First-principles data

## tetragonal Zn5MgAs4 (space group I41cd)
r²SCAN+rVV10 results
magnetic moment: 0.00 Bohr magnetons per atom

## Na4Ga3Ge3O12Br (space group P-43n)
r²SCAN results
mass per unit volume: 3.40 g/cm³
decomposition energy (negative if stable): -12 meV atom⁻¹
atomisation energy per atom: 4.59 eV atom⁻¹

## tetragonal Au2MgO4 (space group I41/a), (211) surface plane
r²SCAN results
surface energy: 1.31 J m⁻²

## trigonal LiZnCrP2O8 (space group P3)
r²SCAN+U results
atomic volume: 11.2 Å3/atom

## monoclinic ZrHfO (space group P21/c)
r²SCAN results
bulk modulus B: 177 GPa

## rhombohedral LaBaSbSe (space group R3m), (10-14) surface plane
r²SCAN results
surface energy: 0.42 J m⁻²

## trigonal Al2ScC2 (space group P-3m1), (01-12) surface plane
r²SCAN+D4 results
surface energy: 1.29 J m⁻²

## hexagonal Mo3PtMgO8 (space group P63mc), temperature: 300
Boltzmann equation in PET-MAD, on a structure that the potential relaxed and DFT didn't results
coherence fraction κC/κL at 300 K (MLIP, BTE): 1.81 %
relative contribution of four-phonon processes to the scattering of heat-carrying modes at 300 K, from the Boltzmann transport equation with a machine-learned potential: 3.0 %
Λ50 at 300 K (phonon BTE, MLIP): 73.2 nm
κL along a at 300 K (MLIP, BTE): 13.88 W/(m·K)
lattice contribution to the thermal conductivity along b at 300 K (Boltzmann transport, ML interatomic potential): 13.88 W/(m·K)
κL,c(300 K) from MLIP + phonon BTE: 10.54 W/(m·K)

## tetragonal HgMgTe2 (space group I-42d)
r²SCAN+rVV10 results
E_f: -0.58 eV atom⁻¹

## Ba6Ru2NH12F (space group P4/mnc)
r²SCAN results
bulk modulus B: 51 GPa

## cubic Mo6Ba4O19 (space group I23)
a learned potential, at 300 K with vibrations, on a structure that the potential relaxed and DFT didn't results
vibrationally corrected equilibrium volume at 300 K (machine learning interatomic potential): 14.54 Å3/atom

## tetragonal BeZnSe2 (space group I-42d), temperature: 300
r²SCAN results
κL along the highest-κ direction at 300 K (r2SCAN, BTE): 18.15 W/(m·K)
average lattice thermal conductivity κL at 300 K without isotope scattering (Boltzmann transport equation, r2SCAN): 19.18 W/(m·K)
r2SCAN BTE 4ph share of heat-carrying phonon scattering at T = 300 K: 8.0 %
phonon mean-free-path at a normalised accumulated thermal conductivity of 0.5 at 300 K (Peierls–Boltzmann equation, r²SCAN): 172.5 nm
a-axis lattice thermal conductivity at 300 K (r2SCAN, phonon BTE): 17.78 W/(m·K)
lattice thermal conductivity along the b axis at 300 K (BTE, r2SCAN): 17.78 W/(m·K)

## tetragonal Mn4ZnN5 (space group I4/m)
r²SCAN results
bulk modulus B: 226 GPa

## LiAl7 (space group P4/mmm)
isotropic Eliashberg theory in r²SCAN results
superconducting critical temperature Tc (isotropic Migdal–Eliashberg, r2SCAN, with any spin–orbit coupling correction): 0.7 K

## HfNbONS2 (space group P21)
G0W0 from r²SCAN (with r²SCAN's spin-orbit coupling added) results
smallest direct bandgap in single-shot GW (G₀W₀) with spin–orbit effects: 2.55 eV
calculated direct QP gap minus fundamental QP gap (G_0W_0, SOC included): 0.24 eV

## Mg3GeTe4 (space group R-3m)
r²SCAN+rVV10 results
shear elastic modulus: 28 GPa
tensile modulus: 72 GPa

## tetragonal Cu4KSe3 (space group P4/mmm), (103) surface plane
r²SCAN results
remark: perhaps lowered by a distortion
surface energy: 0.26 J m⁻²

## monoclinic BiNa2SbS4 (space group P21/m), (011) surface plane
r²SCAN results
surface energy: 0.30 J m⁻²

## orthorhombic V5B2S2 (space group Cmce)
GGA-PBEsol results
E_f: -0.86 eV atom⁻¹

## rutile hafnium(IV) oxide, temperature: 300
r²SCAN results
κL along the highest-κ direction at 300 K (r2SCAN, BTE): 34.45 W/(m·K)
average lattice thermal conductivity κL at 300 K without isotope scattering (Boltzmann transport equation, r2SCAN): 26.55 W/(m·K)
r2SCAN BTE 4ph share of heat-carrying phonon scattering at T = 300 K: 5.3 %
phonon mean-free-path at a normalised accumulated thermal conductivity of 0.5 at 300 K (Peierls–Boltzmann equation, r²SCAN): 54.9 nm
a-axis lattice thermal conductivity at 300 K (r2SCAN, phonon BTE): 22.38 W/(m·K)
lattice thermal conductivity along the b axis at 300 K (BTE, r2SCAN): 22.38 W/(m·K)
experimental value: HfO2 (phase not stated): thermal conductivity 1.14 W/(m K) (298 to 698 K)

## tetragonal GaAuTe2 (space group P42/mbc)
r²SCAN+rVV10 results
E_f: -0.19 eV atom⁻¹

## Ba2TaMoO6 (space group P4/mmm)
r²SCAN results
E_f: -2.96 eV atom⁻¹

## orthorhombic HfSr2O4 (space group Pbca)
r²SCAN results
remark: without LO-TO splitting
highest Γ-point phonon frequency: 815 1/cm

## tetragonal zircon BiVO4 (space group I41/amd)
r²SCAN results
mass per unit volume: 6.26 g/cm³
decomposition energy (negative if stable): -61 meV atom⁻¹
atomisation energy per atom: 5.17 eV atom⁻¹
experimental value: density 6.25 g/cm³ (dreyerite, X-ray)

## monoclinic nickel(II) chlorate (space group P21/c)
r²SCAN+U results
shear elastic modulus: 22 GPa
tensile modulus: 53 GPa

## tetragonal Rh5NiLa8 (space group I-4), (112) surface plane, spin-restricted
r²SCAN results
surface energy: 0.90 J m⁻²

## orthorhombic AlRb5O4 (space group Pbca)
r²SCAN results
phonon mean-free-path at a normalised accumulated thermal conductivity of 0.5 at 300 K (Peierls–Boltzmann equation, r²SCAN): 12.4 nm
r2SCAN BTE 4ph share of heat-carrying phonon scattering at T = 300 K: 12.4 %

## pyrochlore yttrium hafnate
r²SCAN results
E_f: -3.83 eV atom⁻¹

## MgBeGeSiN4 (space group Pc)
r²SCAN, of the electrons alone, at long wavelengths results
linear birefringence: 0.020
refraction index: 2.123

## monoclinic Hg3Tl2S4 (space group C2/c)
HSE results
calculated minimum direct energy gap: 2.38 eV

## cubic magnesium molybdate (space group I4132)
r²SCAN+U results
decomposition energy (negative if stable): 79 meV atom⁻¹

## Sc2Ti2O7 (space group C2/m), (20-1) surface
r²SCAN results
surface energy: 1.10 J m⁻²